DFT results

amorphous HfO₂ with 6.7 OH/nm², reaction MoO2Cl2 → MoO2Cl* + Cl* at a full inhibitor layer of bis(dimethylamino)dimethylsilane (bound by SiMe2(NMe2)2 + H* → SiC4H12N* + C2H7N; 1.7 per nm²), less one molecule per cell,, 1.19 nm² cell, gas at 10 Pa
functional: transition-state theory on r2SCAN+rVV10
remark: not checked against measurements; from a constrained structure, not a true saddle; in the adsorbed product the ligand only bridges to the surface; no saddle was found; one patch of a glass that a learned potential made; the product can fall back, so it assumes a further step that takes 1 s; with estimated vibrations
common logarithm of the net per-site reaction rate in s⁻¹ at 250 °C, competition from other reactions ignored: 0.7
common logarithm of the net per-site reaction rate in s⁻¹ at 400 °C, competition from other reactions ignored: -2.0
common logarithm of the net per-site reaction rate in s⁻¹ at 550 °C, competition from other reactions ignored: -4.1